Calculated properties

Calculations on tetragonal FePt₂Ni (P4/mmm) (under uniaxial strain of +1.2% in the [001] direction) with EAM (force field) yield a cell volume per atom of 12.7 Å^3/atom.